First-principles data

r²SCAN run on Li4Tl3Pb (I4/mmm) finished: maximum ρλ over the transport axes = 12.2 ×10⁻¹⁶ Ω m²
r²SCAN run on SrIrGe3 (I4mm, No. 107) finished: maximum ρλ over the transport axes = 24.5 ×10⁻¹⁶ Ω m²
r²SCAN run on Ni6Ge2P (P-62m) finished: maximum ρλ over the transport axes = 25.8 ×10⁻¹⁶ Ω m²
r²SCAN run on La2Cu3Zn5 (Ibam, No. 72) finished: maximum ρλ over the transport axes = 31.5 ×10⁻¹⁶ Ω m²